* distorted, bare (100) slab of cubic TaN, surface Ta atom (bonded to 5 N, and to F of the adsorbate; 0.7 Å below the adsorbate-free surface's top heavy atom; one of 3 alike) beside intact adsorbed SiF4, coverage 0.65 per nm²: r2SCAN ΔSCF on r2SCAN+rVV10 geometries (remark: its lab check passed, but had no case like this; the thin slab distorts; the surface is metastable, as it has a lower form; partly dissociated, with a bond stretched by over 18%; the slab is probably too thin, so it may be 0.4 eV off) Ta 4f7/2 binding energy shift relative to the substrate peak 0.04 eV, ΔBE_initial(Ta 4f7/2) vs. substrate peak -0.13 eV, relaxation contribution to the Ta 4f7/2 chemical shift with respect to the substrate peak 0.17 eV